DFT results

Formula	Case	Functional	Remark	Result
gas-phase reaction Zr(NMe2)3(StBu) → Zr(NMe2)3(SH) + Me2C=CH2	-	transition-state theory on r²SCAN-D4//ωB97M-V	not checked against measurements	log10 of the high-pressure rate constant in s⁻¹ (200 °C) -8.1; log10 of the high-pressure rate constant in s⁻¹ (300 °C) -4.2; log10 of the high-pressure rate constant in s⁻¹ (400 °C) -1.4
amorphous Al2O3	over 5 cells of 110 atoms	PBE0-D3(BJ) on r²SCAN+rVV10 geometries	a learned potential made the glass	calculated median gap at Γ with tail states 6.23 eV
amorphous InZnO_x (In/Zn = 1/2)	O atom (bonded to 1 In and 2 Zn; 3.74 Å from the defect) at interstitial H (charge -1; as a hydroxyl; nearest metals Zn at 2.5 Å, Zn at 2.5 Å, In at 2.5 Å, Zn at 2.6 Å and Zn at 2.8 Å)	r²SCAN	not checked against measurements; a learned potential made the glass; metals trap two of the electrons, and in HSE06 such forms are almost never as stable as charge +1; without the cell's charged background, about 0.2 eV higher per unit of positive charge; with the core hole its sign may differ	initial-state O 1s binding-energy shift (relative to its element's mean in the defect-free film) -0.52 eV; initial-state O 1s binding-energy shift (relative to the same atom without the defect) -0.14 eV
reaction 1/2 [IrCl3]2(g) + 3/2 SiH(CH3)3(g) → Ir(s) + 3/2 SiCl(CH3)3(g) + 3/2 HCl(g)	-	optB88-vdW//rev-vdW-DF2	this method missed its lab check, putting depositions too far uphill	electronic reaction energy -3.27 eV; reaction free energy with each gas at 1 bar (200 °C) -3.86 eV; reaction free energy with each gas at 1 bar (300 °C) -3.97 eV; reaction free energy with each gas at 1 bar (400 °C) -4.09 eV
electron-induced heterolytic cleavage GeI2 → GeI⁺ + I⁻ in the gas phase	-	B2GP-PLYP-D3(BJ)//ωB97X-D3(BJ)	not checked against measurements	thermochemical threshold energy at 0 K 6.95 eV
freestanding HfO2 membrane with (101) faces and 5 cation layers, derived from the centrosymmetric Pbcn polymorph	hkl relative to a 4.9 Å × 5.7 Å × 5.2 Å cell, unpassivated	r²SCAN+rVV10	not checked against measurements; the k-mesh can miss a band edge	ionisation energy (mean of both faces) 6.35 eV; electron affinity (mean of both faces) 2.13 eV; calculated band gap (counting any surface states) 4.22 eV
reaction in which HO2⁻ in water oxidizes the silicon–silicon bond of the Si model cluster Si(OH)3-SiH3	1 M etchant, +4 explicit H2O, multi-step oxidation	LC-ωPBE-D3(BJ)/SMD//B3LYP-D4	this method missed its lab check	Gibbs energy of the reactant complex relative to the separated reactants (25 °C) -15.1 kJ/mol; Gibbs energy of the first transition state relative to the separated reactants (Si-O forms, 25 °C) 30.2 kJ/mol; Gibbs energy of the intermediate relative to the separated reactants (adduct, 25 °C) 6.5 kJ/mol; Gibbs energy of the second transition state relative to the separated reactants (Si-O forms, Si-Si breaks, O-O breaks and H transfer, 25 °C) 54.7 kJ/mol; Gibbs energy of the product complex relative to the separated reactants (25 °C) -557.2 kJ/mol
the reaction Co(CO)3(NO)(g) + 9/2 SiH2I2(g) → CoSi2(s) + 5/2 SiI2(g) + 3 CO(g) + NH3(g) + H2O(g) + 4 HI(g)	-	ωB97M(2) with measured sublimation enthalpies and rev-vdW-DF2's formation energy of the solid	the same calculation in ωB97M-V missed its lab check	reaction enthalpy at 298 K 4.81 eV